DFT results

With r²SCAN+rVV10, we obtain for neutral antisite silver on the indium sublattice (Ag_{In}) in In3AgAu3Pd2 (P-62m, #189) (27-atom cell) an electronic DOS in a window of about ±0.4 eV centered on the Fermi energy of 0.324 states/eV per atom. Calculations on the neutral potassium vacancy (V_{K}) in NiKCsC4N4 (C2/c, #15) (44-atom cell) with r2SCAN yield a mean outward NN displacement Δr around the defect of 0.134 Å and a largest displacement of a host atom of 0.327 Å. With r2SCAN, we obtain for LiI (Fm-3m) a calculated energy gap of 5.07 eV. Experimentally, LiI (Fm-3m) has a band gap of 5.9 eV. With HSE06, we obtain for Zn substituting for Fe (next to 2 Fe and 10 Mn) in Mn13Fe3 (Amm2) (1 in 6) (remark: doubtful: it relaxed to a cell whose proportions differ from the given one's by over 8%) an energy of substitution of 0.06 eV. With SevenNet-l3i5 (machine-learned potential), we obtain for TiCoCu2 (Fmmm) a single-crystal elastic constant C44 of 80.76 GPa, a Poisson's ratio from the Hill-averaged bulk and shear moduli of 0.398, a longitudinal wave speed cL in a polycrystal of 5.081 km s⁻¹, a transverse acoustic velocity vT in polycrystalline form of 2.089 km s⁻¹ and an elastic-constant Debye temperature TD of 304.6 K. Calculations on the neutral copper vacancy (V_{Cu}) (8-fold site) in Zn4Cu3La2Mg (P-4m2, #115) (30-atom cell) with HSE06 (remark: doubtful: the cells may differ in a second way, such as a distortion that only some of them made, so their differences needn't come from the stated change) yield an electronic DOS in a window of about ±0.4 eV centered on the Fermi energy of 0.587 states/eV per atom. With PBEsol, we obtain for GaV3C (Cmcm, #63) an electronic DOS in a window of about ±0.2 eV centered on the Fermi energy of 0.609 states/eV per atom, a VRH shear modulus G of 96.35 GPa, an E_VRH of 248.6 GPa, a Poisson's ratio from the Hill-averaged bulk and shear moduli of 0.290, a longitudinal wave speed cL in a polycrystal of 7.026 km s⁻¹ and a transverse acoustic velocity vT in polycrystalline form of 3.821 km s⁻¹. With r2SCAN, we obtain for a (11-20) slab of SnY2N (R-3m, #166) (5.2 Å film) a mean nearest-neighbour distance of 2.486 Å, a film thickness (nucleus to nucleus) of 3.692 Å and a min. internuclear distance of 2.231 Å. Calculations on La2Cu3Al (P63/mmc) with r2SCAN yield an E_form of -0.27 eV per atom. With r2SCAN, we obtain for a (1 0 1) slab of Ni2RuY3 (P4/mmm, #123) (12.7 Å film) a mean nearest-neighbour distance of 2.777 Å, a film thickness (nucleus to nucleus) of 11.67 Å and a min. internuclear distance of 2.655 Å. Calculations on a silicon-for-phosphorus substitution (Si_{P}) (site 2 of 2) in Al3P2As (P2_1, #4) (1 in 16) with SOGGA11 (remark: doubtful: it includes the strain energy of another functional's geometry) yield an energy of substitution of 2.46 eV. With r2SCAN, we obtain for a palladium-for-tin substitution (Pd_{Sn}) in SnTi2 (P6_3/mmc, #194) (1 in 12) an electronic DOS in a window of about ±0.4 eV centered on the Fermi energy of 0.905 states/eV per atom. With MN15, we obtain for delafossite CuYO2 (R-3m, #166) a calculated widest gap in the density of states around EF of 5.832 eV and a calculated energy gap between occupied and unoccupied states of 5.832 eV. Measurements on CuYO2 (phase not stated) find an optical gap of 3.5 eV. Calculations on a neutral Al vacancy (8-fold site) in Ni3Cu3Al2 (R3m) (32-atom cell) with HSE06 yield an electronic DOS in a window of about ±0.4 eV centered on the Fermi energy of 0.367 states/eV per atom. Calculations on corundum-type Ti2O3 (R-3c, #167) with HSE06 yield an E_form of -3.04 eV per atom. Experiment gives it a formation enthalpy of -1520.9 kJ/mol (β, 298 K). Calculations on a (1 0 0) slab of SnAuSb2 (Cmmm, #65) (8.8 Å film) with r2SCAN yield a workfunction of 4.69 eV. Calculations on a tantalum-for-zirconium substitution (Ta_{Zr}) (14-fold site) in Ga2CoZr6 (P-62m, #189) (5.56% Ta) with HSE06 yield an electronic DOS in a window of about ±0.4 eV centered on the Fermi energy of 0.791 states/eV per atom. Calculations on an arsenic-for-selenium substitution (As_{Se}) (next to 2 Cd and 2 Zn) in Zn5Cd3S5Se3 (Cm, #8) (1 in 6) with r2SCAN yield an a-axis lattice constant of 27.33 Å, a b of 3.929 Å, a c-axis length of 6.988 Å, an average bond length at the dopant site (4 nearest neighbors) of 2.507 Å and an atomic volume change ΔΩ/Ω0 of -0.281 %. Calculations on a film with its surfaces parallel to the (311) planes of Al2Pt (about 7 Å thick) with LDA yield an electronic DOS in a window of about ±0.2 eV centered on the Fermi energy of 0.536 states/eV per atom. Calculations on AlTiBr5Cl (P1, #1) with MACE-MPA-0 (machine-learned potential) yield a B0 of 26 GPa. With r2SCAN, we obtain for a (0 1 0) slab of Zn2CaRb2Se4 (C2/m, #12) (4.1 Å film) a calculated energy gap of 2.78 eV. Calculations on a (1 0 0) slab of ZnIrY (Cmcm, #63) (8.3 Å film) with HSEsol (remark: doubtful: it includes the strain energy of another functional's geometry) yield a surface formation energy of 1.57 J/m². Calculations on a free-standing 2D crystal of GaInSe3 (P2_1/m, #11) (1 layer) with rVV10 yield an electron effective mass of 0.22 m_0. Calculations on a (0001) slab of Au3Sb2 (P-3m1, #164) (8.2 Å film) with r2SCAN yield an electronic DOS in a window of about ±0.2 eV centered on the Fermi energy of 0.433 states/eV per atom.